DFT results

Pb₂Mg₂Ba [#129], r2SCAN-relaxed structure by LAK + Boltzmann transport with a constant relaxation time (remark: the same calculation in r2SCAN missed its lab check on Hall coefficients for a constant mean free path; the mean Hall coefficient's sign depends on the scattering that is assumed; so anisotropic that a polycrystal's value can lie far from the mean) => ordinary weak-field Hall coefficient at 295 K (negative if electron-like) (field along a) -4.32 ×10⁻¹⁰ m³/C, ordinary weak-field Hall coefficient at 295 K (negative if electron-like) (field along c) 0.721 ×10⁻¹⁰ m³/C, ordinary weak-field Hall coefficient at 295 K (negative if electron-like) (averaged over directions) -2.64 ×10⁻¹⁰ m³/C
CrSi2-type TaGe₂, r2SCAN-relaxed structure by r2SCAN + spin-orbit coupling + Boltzmann transport with a constant mean free path (remark: the same calculation in r2SCAN missed its lab check) => ordinary weak-field Hall coefficient at 295 K (negative if electron-like) (field along a) 4.38 ×10⁻¹⁰ m³/C, ordinary weak-field Hall coefficient at 295 K (negative if electron-like) (field along c) 3.72 ×10⁻¹⁰ m³/C, ordinary weak-field Hall coefficient at 295 K (negative if electron-like) (averaged over directions) 4.16 ×10⁻¹⁰ m³/C
NiW₂P₃ [#12], r2SCAN-optimized geometry with lattice parameters b < c < a by PBEsol + Boltzmann transport with a constant mean free path (remark: the same calculation in r2SCAN missed its lab check) => ordinary weak-field Hall coefficient at 295 K (negative if electron-like) (averaged over directions) 0.836 ×10⁻¹⁰ m³/C
BaAu2In2 [Pnma], r2SCAN structure, axes b < a < c by r2SCAN + spin-orbit coupling + Boltzmann transport with a constant relaxation time (remark: the same calculation in r2SCAN missed its lab check on Hall coefficients for a constant mean free path; so anisotropic that a polycrystal's value can lie far from the mean) => ordinary weak-field Hall coefficient at 295 K (negative if electron-like) (field along a) 2.85 ×10⁻¹⁰ m³/C, ordinary weak-field Hall coefficient at 295 K (negative if electron-like) (field along b) 9.51 ×10⁻¹⁰ m³/C, ordinary weak-field Hall coefficient at 295 K (negative if electron-like) (field along c) 4.89 ×10⁻¹⁰ m³/C, ordinary weak-field Hall coefficient at 295 K (negative if electron-like) (averaged over directions) 5.75 ×10⁻¹⁰ m³/C
CsCl-type PdLu [#221], r2SCAN-relaxed structure by PBEsol + Boltzmann transport with a constant relaxation time (remark: the same calculation in r2SCAN missed its lab check on Hall coefficients for a constant mean free path) => ordinary weak-field Hall coefficient at 295 K (negative if electron-like) -0.787 ×10⁻¹⁰ m³/C
Sn₅Rh₆B₂ [#189], r2SCAN-relaxed structure by r2SCAN + spin-orbit coupling + Boltzmann transport with a constant mean free path (remark: the same calculation in r2SCAN missed its lab check) => ordinary weak-field Hall coefficient at 295 K (negative if electron-like) (field along a) 4.38 ×10⁻¹⁰ m³/C, ordinary weak-field Hall coefficient at 295 K (negative if electron-like) (field along c) -0.262 ×10⁻¹⁰ m³/C, ordinary weak-field Hall coefficient at 295 K (negative if electron-like) (averaged over directions) 2.84 ×10⁻¹⁰ m³/C
thiospinel Ir₂CuS₄, r2SCAN-relaxed structure by PBEsol + Boltzmann transport with a constant mean free path (remark: the same calculation in r2SCAN missed its lab check; the mean Hall coefficient's sign depends on the scattering that is assumed) => ordinary weak-field Hall coefficient at 295 K (negative if electron-like) 2.95 ×10⁻¹⁰ m³/C
Ni₃Mo [#59], r²SCAN meta-GGA geometry, axes labelled b, c, a from longest to shortest by LAK + Boltzmann transport with a constant relaxation time (remark: the same calculation in r2SCAN missed its lab check on Hall coefficients for a constant mean free path; a component's sign depends on the scattering that is assumed; so anisotropic that a polycrystal's value can lie far from the mean) => ordinary weak-field Hall coefficient at 295 K (negative if electron-like) (field along a) 3.12 ×10⁻¹⁰ m³/C, ordinary weak-field Hall coefficient at 295 K (negative if electron-like) (field along b) 1.44 ×10⁻¹⁰ m³/C, ordinary weak-field Hall coefficient at 295 K (negative if electron-like) (field along c) 0.935 ×10⁻¹⁰ m³/C, ordinary weak-field Hall coefficient at 295 K (negative if electron-like) (averaged over directions) 1.83 ×10⁻¹⁰ m³/C
NiLaP [#194], r2SCAN-relaxed structure by LAK + Boltzmann transport with a constant relaxation time (remark: the same calculation in r2SCAN missed its lab check on Hall coefficients for a constant mean free path; so anisotropic that a polycrystal's value can lie far from the mean) => ordinary weak-field Hall coefficient at 295 K (negative if electron-like) (field along a) 5.86 ×10⁻¹⁰ m³/C, ordinary weak-field Hall coefficient at 295 K (negative if electron-like) (field along c) 10.2 ×10⁻¹⁰ m³/C, ordinary weak-field Hall coefficient at 295 K (negative if electron-like) (averaged over directions) 7.31 ×10⁻¹⁰ m³/C
La5B2N6 [C2/m], r2SCAN structure, axes b < c < a by r2SCAN + Boltzmann transport with a constant mean free path (remark: this method missed its lab check; so anisotropic that a polycrystal's value can lie far from the mean) => ordinary weak-field Hall coefficient at 295 K (negative if electron-like) (averaged over directions) -23.0 ×10⁻¹⁰ m³/C
CsCl-type AlRu, r2SCAN-relaxed structure by r2SCAN + Boltzmann transport with a constant relaxation time (remark: this method missed its lab check on Hall coefficients for a constant mean free path) => ordinary weak-field Hall coefficient at 295 K (negative if electron-like) 1.17 ×10⁻¹⁰ m³/C
TlLi₃ [#225], r2SCAN-relaxed structure by r2SCAN + Boltzmann transport with a constant relaxation time (remark: this method missed its lab check on Hall coefficients for a constant mean free path) => ordinary weak-field Hall coefficient at 295 K (negative if electron-like) 1.15 ×10⁻¹⁰ m³/C
IrNb [#51], r2SCAN-optimized geometry with lattice parameters b < c < a by HSE06 + Boltzmann transport with a constant relaxation time (remark: the same calculation in r2SCAN missed its lab check on Hall coefficients for a constant mean free path) => ordinary weak-field Hall coefficient at 295 K (negative if electron-like) (field along a) 1.14 ×10⁻¹⁰ m³/C, ordinary weak-field Hall coefficient at 295 K (negative if electron-like) (field along b) 1.58 ×10⁻¹⁰ m³/C, ordinary weak-field Hall coefficient at 295 K (negative if electron-like) (field along c) 0.853 ×10⁻¹⁰ m³/C, ordinary weak-field Hall coefficient at 295 K (negative if electron-like) (averaged over directions) 1.19 ×10⁻¹⁰ m³/C
Al₉Rh₂ [#14], r²SCAN geometry, a < b < c setting by r2SCAN + spin-orbit coupling + Boltzmann transport with a constant mean free path (remark: the same calculation in r2SCAN missed its lab check) => ordinary weak-field Hall coefficient at 295 K (negative if electron-like) (averaged over directions) 4.66 ×10⁻¹⁰ m³/C
Lu₅Ge₃ [#193], r2SCAN-relaxed structure by r2SCAN + Boltzmann transport with a constant relaxation time (remark: this method missed its lab check on Hall coefficients for a constant mean free path) => ordinary weak-field Hall coefficient at 295 K (negative if electron-like) (field along a) -17.1 ×10⁻¹⁰ m³/C, ordinary weak-field Hall coefficient at 295 K (negative if electron-like) (field along c) -24.6 ×10⁻¹⁰ m³/C, ordinary weak-field Hall coefficient at 295 K (negative if electron-like) (averaged over directions) -19.6 ×10⁻¹⁰ m³/C
triclinic Bi₂Rh, r²SCAN geometry, a < b < c setting by r2SCAN + spin-orbit coupling + Boltzmann transport with a constant relaxation time (remark: the same calculation in r2SCAN missed its lab check on Hall coefficients for a constant mean free path; without dispersion, so weakly bound layers or chains may lie too far apart; a component's sign depends on the scattering that is assumed) => ordinary weak-field Hall coefficient at 295 K (negative if electron-like) (averaged over directions) 13.7 ×10⁻¹⁰ m³/C
HfP₂ [#62], r2SCAN cell and atomic positions, with c > a > b by PBEsol + Boltzmann transport with a constant mean free path (remark: the same calculation in r2SCAN missed its lab check; the mean Hall coefficient's sign depends on the scattering that is assumed; so anisotropic that a polycrystal's value can lie far from the mean) => ordinary weak-field Hall coefficient at 295 K (negative if electron-like) (field along a) 29.8 ×10⁻¹⁰ m³/C, ordinary weak-field Hall coefficient at 295 K (negative if electron-like) (field along b) -50.3 ×10⁻¹⁰ m³/C, ordinary weak-field Hall coefficient at 295 K (negative if electron-like) (field along c) -4.99 ×10⁻¹⁰ m³/C, ordinary weak-field Hall coefficient at 295 K (negative if electron-like) (averaged over directions) -8.50 ×10⁻¹⁰ m³/C
Hf2S [P63/mmc], r2SCAN structure by r2SCAN + Boltzmann transport with a constant relaxation time (remark: this method missed its lab check on Hall coefficients for a constant mean free path) => ordinary weak-field Hall coefficient at 295 K (negative if electron-like) (field along a) -15.1 ×10⁻¹⁰ m³/C, ordinary weak-field Hall coefficient at 295 K (negative if electron-like) (field along c) 1.30 ×10⁻¹⁰ m³/C, ordinary weak-field Hall coefficient at 295 K (negative if electron-like) (averaged over directions) -9.62 ×10⁻¹⁰ m³/C
Sn₂RhCa [#63], r²SCAN meta-GGA geometry, axes labelled b, c, a from longest to shortest by LAK + Boltzmann transport with a constant mean free path (remark: the same calculation in r2SCAN missed its lab check; a component's sign depends on the scattering that is assumed) => ordinary weak-field Hall coefficient at 295 K (negative if electron-like) (field along a) -0.333 ×10⁻¹⁰ m³/C, ordinary weak-field Hall coefficient at 295 K (negative if electron-like) (field along b) 6.98 ×10⁻¹⁰ m³/C, ordinary weak-field Hall coefficient at 295 K (negative if electron-like) (field along c) 2.79 ×10⁻¹⁰ m³/C, ordinary weak-field Hall coefficient at 295 K (negative if electron-like) (averaged over directions) 3.15 ×10⁻¹⁰ m³/C
AuLuSi [#187], r2SCAN-relaxed structure by r2SCAN + Boltzmann transport with a constant relaxation time (remark: this method missed its lab check on Hall coefficients for a constant mean free path; the mean Hall coefficient's sign depends on the scattering that is assumed) => ordinary weak-field Hall coefficient at 295 K (negative if electron-like) (field along a) 32.7 ×10⁻¹⁰ m³/C, ordinary weak-field Hall coefficient at 295 K (negative if electron-like) (field along c) 93.9 ×10⁻¹⁰ m³/C, ordinary weak-field Hall coefficient at 295 K (negative if electron-like) (averaged over directions) 53.1 ×10⁻¹⁰ m³/C
L10 GaTi, r2SCAN-relaxed structure by r2SCAN + spin-orbit coupling + Boltzmann transport with a constant relaxation time (remark: the same calculation in r2SCAN missed its lab check on Hall coefficients for a constant mean free path) => ordinary weak-field Hall coefficient at 295 K (negative if electron-like) (field along a) -0.821 ×10⁻¹⁰ m³/C, ordinary weak-field Hall coefficient at 295 K (negative if electron-like) (field along c) -0.853 ×10⁻¹⁰ m³/C, ordinary weak-field Hall coefficient at 295 K (negative if electron-like) (averaged over directions) -0.832 ×10⁻¹⁰ m³/C
HfSb2 [P4/nmm], r2SCAN structure by r2SCAN + spin-orbit coupling + Boltzmann transport with a constant mean free path (remark: the same calculation in r2SCAN missed its lab check; may not be converged; so anisotropic that a polycrystal's value can lie far from the mean) => ordinary weak-field Hall coefficient at 295 K (negative if electron-like) (field along a) -3.08 ×10⁻¹⁰ m³/C, ordinary weak-field Hall coefficient at 295 K (negative if electron-like) (field along c) 1.69 ×10⁻¹⁰ m³/C, ordinary weak-field Hall coefficient at 295 K (negative if electron-like) (averaged over directions) -1.49 ×10⁻¹⁰ m³/C
Ni₄Sc₃Ge₄ [#71], r²SCAN geometry, a < b < c setting by PBEsol + Boltzmann transport with a constant mean free path (remark: the same calculation in r2SCAN missed its lab check) => ordinary weak-field Hall coefficient at 295 K (negative if electron-like) (field along a) 1.13 ×10⁻¹⁰ m³/C, ordinary weak-field Hall coefficient at 295 K (negative if electron-like) (field along b) 1.59 ×10⁻¹⁰ m³/C, ordinary weak-field Hall coefficient at 295 K (negative if electron-like) (field along c) 0.689 ×10⁻¹⁰ m³/C, ordinary weak-field Hall coefficient at 295 K (negative if electron-like) (averaged over directions) 1.14 ×10⁻¹⁰ m³/C
ScNi2Ga [Fm-3m], r2SCAN structure by LAK + Boltzmann transport with a constant mean free path (remark: the same calculation in r2SCAN missed its lab check) => ordinary weak-field Hall coefficient at 295 K (negative if electron-like) 1.22 ×10⁻¹⁰ m³/C